We ran DFT (PBEsol) on SrCu₂Zn in R3̄m, #166 and found that its direction-averaged resistivity scaling figure of merit (ρ0λ) is 11.10 10⁻¹⁶ Ω m², its in-plane ρλ product is 9.047 10⁻¹⁶ Ω m², its out-of-plane (c-axis) ρλ product is 20.35 10⁻¹⁶ Ω m², its Poisson's ratio (Hill) is 0.306, its longitudinal sound velocity vl (polycrystalline) is 3.958 km/s and its transverse elastic wave velocity in the polycrystal is 2.094 km/s.